1. cubic mercury telluride (F-43m, cubic): r²SCAN+rVV10 density 7.83 g/cm³, energy above competing phases -160 meV/atom, cohesive energy 1.76 eV/atom, states at Fermi level 0.00 per eV per atom; vs experiment: density 8.12 g/cm³ (zincblende, 300 K), cohesive energy 71.7 kcal/mol, or 1.55 eV per atom
2. Al4 C2 S1 Se1 (I-4, tetragonal): HSE06 net magnetic moment 0.00 μB/atom
3. Sr2TaN3 (C2/c): r²SCAN with the gap of HSE06, with independent particles highest principal long-wave refractive index 2.32, energy of the single oscillator that stands for its dispersion 6.7 eV
4. As1 In1 Se1 (Pnma, orthorhombic): HSE06 theoretical band gap 1.00 eV
5. In2 Li5 Mg1 (P4_2/mcm, tetragonal): r2SCAN theoretical band gap 0.00 eV
6. Ba1 Fe4 Mn2 O11 (P6_3/mmc, hexagonal): r²SCAN+U density 5.60 g/cm³, energy above competing phases 51 meV/atom
7. strontium triarsenide (SrAs3) (C2/m, monoclinic): r2SCAN density 5.08 g/cm³, energy above competing phases -40 meV/atom, cohesive energy 3.32 eV/atom, states at Fermi level 0.05 per eV per atom
8. Y2Zn17 (R-3m): r2SCAN bulk modulus 95 GPa